DFT results

HSE06 predicts that Sr substituting for Ba (8-fold site) in Ba2CaPd3O6 in Fmmm (25% Sr) has an a-axis lattice constant of 8.733 Å, a length of lattice vector b of 11.36 Å, a c-axis length of 14.91 Å, an average of the 8 shortest interatomic distances from the doping site of 2.727 Å and a relative variation of the volume per atom of -2.203 %. r2SCAN predicts that tetragonal Cs₂TeI₄ in #139 has an a-axis lattice constant of 8.622 Å and a c-axis length of 10.18 Å. r2SCAN gives monoclinic Cu₂SbTe₃ in #9 an a-axis lattice constant of 7.035 Å, a length of lattice vector b of 14.57 Å, a c-axis length of 7.090 Å, a mass density of 6.064 g/cc, an average nearest-neighbour interatomic distance of 2.595 Å and a β (conventional cell) of 107.9 °. r2SCAN predicts that Ti substituting for W in WO3 in P4/nmm (25% Ti) has an a-axis lattice constant of 5.347 Å, a c-axis length of 3.895 Å, an average of the 5 shortest interatomic distances from the doping site of 1.911 Å and a relative variation of the volume per atom of -0.144 %. PBEsol gives Ge_Al (14-fold site) in tetragonal Fe₄Al₃Si in #123 (1 in 12) an a-axis lattice constant of 2.803 Å, a c-axis length of 11.32 Å, an average of the 14 shortest interatomic distances from the doping site of 2.601 Å and a relative variation of the volume per atom of -0.171 %. r2SCAN predicts that monoclinic Pb₃Sn₂S₅ in #12 has an a-axis lattice constant of 7.241 Å, a length of lattice vector b of 20.92 Å and a c-axis length of 4.175 Å. r2SCAN gives cubic AgAt in #216 an a-axis lattice constant of 6.761 Å. HSE06 gives As_P in monoclinic Al₄N₃P in #6 (1 in 4) an a-axis lattice constant of 5.296 Å, a length of lattice vector b of 3.282 Å, a c-axis length of 5.766 Å, an average of the 4 shortest interatomic distances from the doping site of 2.300 Å and a relative variation of the volume per atom of 0.742 %. r2SCAN predicts that Cu4GaGe in C2/m has an a-axis lattice constant of 6.323 Å, a length of lattice vector b of 15.53 Å and a c-axis length of 4.232 Å. r2SCAN predicts that tetragonal YAu₂Si₂ in #139 has an a-axis lattice constant of 4.248 Å and a c-axis length of 10.18 Å. As measured, it has a = 4.23, c = 10.18 Å (ThCr2Si2 type, X-ray powder diffraction). r2SCAN predicts that Mg4Rh5Ge in P4/mmm has an a-axis lattice constant of 3.060 Å, a c-axis length of 15.49 Å, a mass density of 7.837 g/cc, an average nearest-neighbour interatomic distance of 2.627 Å and a shortest interatomic distance of 2.575 Å. PBEsol predicts that Cs_Rb in perovskite RbUO₃ (1 in 7) has an a-axis lattice constant of 4.317 Å, an average of the 12 shortest interatomic distances from the doping site of 3.082 Å and a relative variation of the volume per atom of 0.467 %. r2SCAN predicts that W_Mo in tetragonal MoPt₂Cu in #123 (1 in 8) has an a-axis lattice constant of 2.768 Å, a c-axis length of 7.468 Å, an average of the 12 shortest interatomic distances from the doping site of 2.750 Å and a relative variation of the volume per atom of 0.078 %. PBEsol predicts that rhombohedral CoAg₄Al₃ in #160 has an a-axis lattice constant of 2.845 Å and a c-axis length of 52.13 Å. r2SCAN predicts that trigonal TiTa₂WN₄ in #156 has an a-axis lattice constant of 2.903 Å and a c-axis length of 11.35 Å. PBEsol gives rhombohedral CdZnTe₂ in #160 (under -3% of biaxial strain in the (0001) plane ({111} on the underlying cubic axes)) an a-axis lattice constant of 4.289 Å and a c-axis length of 22.41 Å.